Calculated properties

According to r2SCAN+rVV10, the reaction O(surface) + F2(g) → 2 F(surface) + 1/2 O2(g) on initially bare (1-102) surface of α-Al2O3 after O → 2 F exchange at 8.2 O sites per nm² (1.22 nm^2 surface supercell) (remark: not checked against measurements; a rebuilt layer, which a real surface needn't reach) has a cumulative average reaction energy up to this coverage, starting from zero of -5.37 eV.

According to HSE, a pair made of hydrogen at an interstitial site and substitutional lithium on the gallium site in gallium mononitride (charge +1, spin 1, about Cs symmetry, nucleus: Ga with 4 N at 1.93 to 1.95 Å, 1.95 Å from the atom with the most spin, mean of 2 alike, the lower in isotropic coupling's size of 2 such) has a ⁶⁹Ga quadrupolar coupling constant C_Q of 14.1 MHz, a η_Q of 0.38, a site spin magnetisation (Voronoi-cell integration) of -0.008 electrons, a local s-channel spin population (PAW-sphere projection) of -0.006 electrons, a PAW-sphere p spin population of the atom of -0.012 electrons and an integrated d spin density inside the atomic PAW sphere of 0.009 electrons.

At the ωB97M-V without VV10//ωB97X-D3(BJ) level, gaseous NbCl4(NHtBu) (name: (tert-butylamido)tetrachloroniobium) shows a dipole moment of 5.02 D.

At the rev-vdW-DF2//r2SCAN+rVV10 level, the reaction H(g) → H(surface) on H-covered Co(0001) at a coverage of 19.0 H atoms/nm², starting from the clean surface (0.63 nm^2 surface supercell) (remark: r2SCAN+rVV10 missed its lab check; its electronic state is in doubt) shows a cumulative average reaction energy up to this coverage, starting from zero of -2.89 eV.

At the r²SCAN level, rock-salt AlN co-doped with 8.33 at.% Be and 8.33 at.% Ti (cation basis) (σ = 0, single SQS configuration, Al40Be4Ti4N48) (remark: not checked against measurements) shows a lattice constant a of 4.052 Å.

At the HSE level, a V_N–H complex near the Al2O3/GaN(0001) interface (Ga-face GaN(0001)/Al2O3, interface no. 1, 1.5 Å on the GaN side) (remark: one site in one model; its depth differs with its charge) shows a total spin magnetisation in charge state 0 of 0.00 μB, a shortest bond distance from the H atom, to a neighbouring Ga, charge state 0 of 1.658 Å and an IAO atomic charge of H for the defect in charge state 0 of -0.18 e.

At the HSE06 on r2SCAN geometries level, an O atom (bonded to 2 In and 2 Zn; 3.29 Å from the defect) at an O vacancy holding one H (charge +1; as H on metal; the missing O was bonded to 4 Zn; nearest metals Zn at 1.8 Å, Zn at 1.8 Å, Zn at 2.0 Å, Zn at 2.4 Å and Zn at 3.1 Å) in amorphous InZnO_x (In/Zn = 1/2) (remark: such values missed their lab check; a learned potential made the glass) shows a NQCC C_Q for ¹⁷O of 1.45 MHz.

At the HSE06 ΔSCF on r2SCAN+rVV10 geometries level, a C atom (in C8H20N3W; bonded to N and 3 C; one of 2 alike) of the adsorbed product of the step N-W(NtBu)2(NMe2)* + NH3 → N-W(NtBu)2(NH2)* + HNMe2 (earlier: W(NtBu)2(NMe2)2 binds at N-H and loses NMe2 as HNMe2) on β-Si3N4(0001) (6.0 NH2/nm², 6.0 NH/nm²) (surface coverage 0.67 nm⁻²) (remark: not checked against measurements; the product may have lower forms) shows a core-level C 1s binding-energy shift (relative to C bonded to N and 3 C in gaseous W(NtBu)2(NMe2)2) of -0.84 eV.

At the r2SCAN ΔSCF level, a W atom (bonded to 8 W at 2.51 to 3.32 Å and 2 Hf at 3.04 to 3.53 Å; 2.0 Å from the defect's centre; in the electrode's outer plane that the polarization points towards) at an O vacancy (2.0 Å into the orthorhombic Hf0.5Zr0.5O2 from the electrode's outer plane that the polarization points towards) in a stack of orthorhombic Hf0.5Zr0.5O2 between W(001) electrodes (remark: atoms' shifts narrowly missed their lab check; one small model of the interface) shows a W 4f core-level shift relative to the same atom in the defect-free structure of -0.26 eV.

According to r²SCAN, RhSi [P213] (B20 structure, in tension along [100], other stresses relaxed) has a lowest phonon frequency at 5% tensile strain (small-supercell wavevectors, translational modes excluded, negative if imaginary) of 2.37 THz.

According to PBEsol on HSE06 geometries, substitutional cobalt on the titanium site in antiferrodistortive strontium titanium trioxide (charge -2, spin 3/2, about Ci symmetry, nucleus: Co with 6 O at 2.05 Å, part of the defect and with the most spin) (remark: not checked against measurements; some of the distortion may be the host's own) has a ⁵⁹Co NQCC of 124 MHz.

At the RPBE + transition-state theory with a kT/h prefactor level, a Si dangling bond (backed by two Si and one O) near the interface of HfO2 on Si(001) (0.4 Å into the Si from interface 1, the upper (001) face of Si against HfO2, total charge 0, reaction: Si• + H2S → Si-SH + H) (remark: one path at one site in one model; the bonds that change differ from those named; the released atom ends up bonded, not free; not checked against measurements) shows a log10 of the backward rate constant in s⁻¹, including ZPE correction, at 125 °C of 10.8 and a log10 of the backward rate constant in s⁻¹, including ZPE correction, at 400 °C of 11.9.